Simulation summary

Ca2PtAs2, slab cut parallel to the (001) plane, about 10 Å thick (on the ordered crystal's own axes), with Sb for the outermost As | SG4 | work function 4.51 eV
Ru2GeSn [No. 123], (110) slab, 6.5 Å film | v2-sregTM | work function 4.68 eV
Hf2TiSe2Te4 [No. 12], atomically thin sheet, 1 layer | vdW-DF3-opt2 | work function 5.08 eV
Ni2CuAl5 [No. 160], (11-20) slab, 6.9 Å film | HSE03 | work function 4.27 eV
eta-TiNi3 [P63/mmc], (0001) surface, 14.4 Å film | DFT (LDA) (remark: doubtful) | work function 5.16 eV
NbMo2Al8 [No. 12], (100) slab, 9.1 Å film | DFT-HSE06 | work function 3.73 eV
Ba2Pt6SiAs [No. 166], (11-20) slab, 13.4 Å film | HISS | work function 4.22 eV
PtZnIn [No. 216], (110) slab, 4.3 Å film | r²SCAN+SOC | work function 4.48 eV
Sr2Ag2In, slab cut parallel to the (101) plane, about 9 Å thick (on the ordered crystal's own axes), with Ba for the outermost Sr | HISS | work function 2.38 eV
Sc2BiTe [No. 166], (11-20) slab, 6.2 Å film | DFT-HSE06 | work function 3.59 eV
NbRh [No. 10], (001) slab, 11.3 Å film | OFR2 | work function 4.28 eV
TiCoPtGa [I-4m2], (100) surface, 5.8 Å film | SCAN+rVV10 | work function 4.49 eV
MoMn2Al [No. 123], (110) slab, 8.3 Å film | vdW-DF-C09 | work function 4.62 eV
MnCo2Se6 [No. 12], atomically thin sheet, 2 layers | HISS | work function 6.20 eV
ZrTiPdIn [No. 99], (110) slab, 10.6 Å film | r²SCAN+SOC | work function 4.05 eV
B1 ZrN, (110) slab, 9.7 Å film | DFT-HSE06 | work function 2.42 eV; vs measured: ZrN (Fm-3m): work function 3.9 eV